When an In atom (with a share of the trapped electrons; neighbours O at 2.14, 2.19, 2.25, 2.32 and 2.40 Å; nearest metal Zn at 2.73 Å; 2.82 Å from the defect) at interstitial H (charge -1; as a hydroxyl; nearest metals Zn at 2.4 Å, Zn at 2.6 Å, In at 2.8 Å, In at 2.8 Å and In at 2.9 Å) in amorphous-phase InGaZnO₄ is calculated with r²SCAN ΔSCF (remark: not checked against measurements; a learned potential made the glass; it may ionize in a larger cell; metals trap two of the electrons, and in HSE06 such forms are almost never as stable as charge +1; without the cell's charged background, about 0.2 eV higher per unit of positive charge), the EB(In 3d) − ⟨EB(In 3d, defect-free film)⟩ is -0.78 eV.